HSE06 hybrid DFT gives Mn on Si's site in diamond cubic Si (Fd-3m) (charge -2, spin 5/2, about Td symmetry, nucleus: Si with 4 Si at 2.35 to 2.36 Å, 7.71 Å from the atom with the most spin, mean of 12 alike) (remark: the isotropic part lacks core polarization) a smallest-magnitude principal value of the ²⁹Si hyperfine tensor of -0.41 MHz, a ²⁹Si principal hyperfine coupling constant (intermediate in magnitude) of -0.45 MHz and a largest-magnitude principal value of the ²⁹Si hyperfine tensor of -0.74 MHz.

HSE06 hybrid DFT predicts that Cr on Si's site in 4H-SiC (P63mc) (4H polytype, charge -1, spin 3/2, on the quasi-cubic site of Si, about Cs symmetry, nucleus: Si with 4 C at 1.86 to 1.90 Å, 3.05 Å from the atom with the most spin, mean of 2 alike) (remark: the isotropic part lacks core polarization) has a smallest-magnitude principal value of the ²⁹Si hyperfine tensor of -8.34 MHz, a ²⁹Si principal hyperfine coupling constant (intermediate in magnitude) of -8.39 MHz and a largest-magnitude principal value of the ²⁹Si hyperfine tensor of -11.0 MHz.

HSE06 hybrid DFT predicts that titanium on the silicon site in beta-Si3N4 (charge -2, spin 1, about Cs symmetry, nucleus: Si with 4 N at 1.64 to 1.77 Å, 2.97 Å from the atom with the most spin, mean of 2 alike) (remark: the isotropic part lacks core polarization) has a smallest-magnitude principal value of the ²⁹Si hyperfine tensor of -6.08 MHz, a ²⁹Si principal hyperfine coupling constant (intermediate in magnitude) of -6.89 MHz and a largest-magnitude principal value of the ²⁹Si hyperfine tensor of -9.01 MHz.

HSE06 hybrid DFT gives the magnesium-nitrogen pair (Mg(Si)–N(O)) in α-quartz SiO2 (P3_221, trigonal) (charge +1, spin 1, about C1 symmetry, nucleus: Si with 3 O at 1.59 to 1.60 Å and 1 N at 1.93 Å, 1.93 Å from the atom with the most spin) (remark: the isotropic part lacks core polarization) a smallest-magnitude principal value of the ²⁹Si hyperfine tensor of -15.8 MHz, a ²⁹Si principal hyperfine coupling constant (intermediate in magnitude) of -17.2 MHz and a largest-magnitude principal value of the ²⁹Si hyperfine tensor of -24.8 MHz.

HSE06 hybrid DFT predicts that a vacancy of O next to a vacancy of O in HfSiO4 (I41/amd) (charge -1, spin 1/2, about C1 symmetry, nucleus: Si with 3 O at 1.68 to 1.70 Å, 2.75 Å from the atom with the most spin) (remark: this charge is never the stable one; the isotropic part lacks core polarization) has a smallest-magnitude principal value of the ²⁹Si hyperfine tensor of -2.16 MHz, a ²⁹Si principal hyperfine coupling constant (intermediate in magnitude) of 2.70 MHz and a largest-magnitude principal value of the ²⁹Si hyperfine tensor of -18.6 MHz.